| Compound | Space group | Case | Functional | Remark | Result |
|---|---|---|---|---|---|
| rock-salt HfC | Fm-3m | - | r2SCAN+SOC | - | electronic density of states near the Fermi level (within about 0.2 eV) 0.123 states/eV per atom |
| Mo | - | (111) film, about 13 Å thick | WC | - | electronic density of states near the Fermi level (within about 0.2 eV) 0.848 states/eV per atom |
| InGa2As2Bi | P3m1 | - | PBE | - | electronic density of states near the Fermi level (within about 0.2 eV) 0.191 states/eV per atom |
| RhB | P63/mmc | (10-10) surface, 5.8 Å film | PBEsol | doubtful | electronic density of states near the Fermi level (within about 0.2 eV) 0.244 states/eV per atom |
| Ag2Cu3Al5 | C2/m | - | PBEsol | - | electronic density of states near the Fermi level (within about 0.2 eV) 0.216 states/eV per atom |
| RuO2 | - | (100) slab, about 9 Å thick | LDA | - | electronic density of states near the Fermi level (within about 0.2 eV) 0.558 states/eV per atom |
| HfZrSe2Te2 | P2/m | - | revPBE | - | electronic density of states near the Fermi level (within about 0.2 eV) 0.201 states/eV per atom |
| WP2 | Cmc2_1 | (010) surface plane, 22.3 Å film | LDA | - | electronic density of states near the Fermi level (within about 0.2 eV) 0.290 states/eV per atom |
| ZrTiN2 | R-3m | (10-10) surface plane, 4.5 Å film | PBE | - | electronic density of states near the Fermi level (within about 0.2 eV) 0.491 states/eV per atom |
| MnBiInTe4 | R3m | sheet, 2 layers | PBE+D3(BJ) | - | electronic density of states near the Fermi level (within about 0.2 eV) 0.338 states/eV per atom; spin polarisation in the vicinity of the Fermi level 19.11 %; largest atomic spin magnetic moment 4.094 μ_B |
| Ti2SiGe | C2/m | - | LDA | - | electronic density of states near the Fermi level (within about 0.2 eV) 0.476 states/eV per atom; mean magnitude of the group velocity on the Fermi surface 3.713 10⁵ m/s |
| PbCdSnTe3 | P3m1 | - | AM05 | - | electronic density of states near the Fermi level (within about 0.2 eV) 0.065 states/eV per atom |
| BiCrS2Br2 | Pmm2 | sheet, 1 layer | vdW-DF2 | doubtful: differences from other cells or methods may come from unequal k-meshes, smearings or other settings | electronic density of states near the Fermi level (within about 0.2 eV) 0.199 states/eV per atom |
| FeB-type TiSi | - | - | PBEsol | - | electronic density of states near the Fermi level (within about 0.2 eV) 0.298 states/eV per atom |
| orthorhombic PtSi | Pnma | (010) surface, 7.2 Å film | revPBE | - | electronic density of states near the Fermi level (within about 0.2 eV) 0.368 states/eV per atom |
| Hf4ZnSi | I422 | (100) surface plane, 9.9 Å film | PBE | - | electronic density of states near the Fermi level (within about 0.2 eV) 0.929 states/eV per atom |